DFT results

Task: estimate the DFT-r2SCAN result for YTiFe10 in Pmmm.
Answer: net magnetization 1.9 μB per atom

Q: What does DFT-r2SCAN give for Ba3CuTc2O9 in C2/m?
A: The net magnetization is 0.0 μB per atom.

In the lab, Na5Co3F14 (phase not stated) shows a saturation moment per atom of 0.141 μB (powder, extrapolated to 0 K).
Task: estimate the r2SCAN+U result for Na5Co3F14 in P21/c.
Answer: net magnetization 0.2 μB per atom

Q: What does DFT-r2SCAN give for MgTiAu6 in C2/m?
A: The net magnetization is 0.0 μB per atom.

Q: What does r2SCAN+U give for GdCr3(BO3)4 in R32?
A: The net magnetization is 0.8 μB per atom.

Task: estimate the r2SCAN+rVV10 result for KUSe3S in P2_1/m.
Answer: net magnetization 0.0 μB per atom

Q: What does r2SCAN+U give for MnCl2F in C2/m?
A: The net magnetization is 0.0 μB per atom.

Q: What does r2SCAN+rVV10 give for La6CBi3 in P2_1/c?
A: The net magnetization is 0.0 μB per atom.

Task: estimate the DFT-r2SCAN result for Ba2AgSi in Amm2.
Answer: net magnetization 0.2 μB per atom

Q: What does DFT-r2SCAN give for V3SnC2 in P6_3/mmc?
A: The net magnetization is 0.0 μB per atom.

Q: What does r2SCAN+U+rVV10 give for K3AgCu2Cl8 in C2/m?
A: The net magnetization is 0.0 μB per atom.

Q: What does r2SCAN+rVV10 give for Y6Te3Se2 in R-3m?
A: The net magnetization is 0.0 μB per atom.

Task: estimate the DFT-r2SCAN result for Sc3MnCu2 in P4/mmm.
Answer: net magnetization 0.0 μB per atom

Task: estimate the r2SCAN+U+rVV10 result for Cs3Cu2MnBr8 in P-3m1.
Answer: net magnetization 0.3 μB per atom

Q: What does r2SCAN+U give for KCeCu2F8 in I422?
A: The net magnetization is 0.1 μB per atom.

Q: What does DFT-r2SCAN give for Ca5Mg4In4 in I4/m?
A: The net magnetization is 0.0 μB per atom.

Task: estimate the r2SCAN+rVV10 result for Ra2USe4 in Pbam.
Answer: net magnetization 0.0 μB per atom

Q: What does r2SCAN+rVV10 give for CaPu2Br6 in C2/m?
A: The net magnetization is 1.3 μB per atom.

Task: estimate the DFT-r2SCAN result for Pu2Te4O11Cl2 in P-1.
Answer: net magnetization 0.4 μB per atom

Task: estimate the r2SCAN+rVV10 result for TlNpSn2Cl8 in P-1.
Answer: net magnetization 0.3 μB per atom

Task: estimate the r2SCAN+rVV10 result for BeSc6Br10 in P-1.
Answer: net magnetization 0.0 μB per atom

Q: What does DFT-r2SCAN give for SrMn6As4 in P-6m2?
A: The net magnetization is 0.0 μB per atom.

Q: What does DFT-r2SCAN give for K2PtPuO6 in Fm-3m?
A: The net magnetization is 0.2 μB per atom.

Task: estimate the r2SCAN+U result for Cr2O2(PO4)(P2O7) in P21/c.
Answer: net magnetization 0.1 μB per atom

Task: estimate the r2SCAN+rVV10 result for AmOI in P4/nmm.
Answer: net magnetization 2.0 μB per atom

Task: estimate the DFT-r2SCAN result for Ni3Cu2 in R-3m.
Answer: net magnetization 0.3 μB per atom

Task: estimate the DFT-r2SCAN result for Ta2NbCo9 in R-3m.
Answer: net magnetization 0.5 μB per atom

Task: estimate the r2SCAN+U+rVV10 result for Ti2I3Cl3 in Amm2.
Answer: net magnetization 0.0 μB per atom

Task: estimate the r2SCAN+U result for Bi7Fe3Ti3O21 in Cm.
Answer: net magnetization 0.0 μB per atom

Q: What does DFT-r2SCAN give for TiRuRhSn in F-43m?
A: The net magnetization is 0.2 μB per atom.

Q: What does DFT-r2SCAN give for ZrFe6P4 in P-6m2?
A: The net magnetization is 0.0 μB per atom.

Q: What does r2SCAN+U give for La3CdFe4O12 in Pm?
A: The net magnetization is 0.0 μB per atom.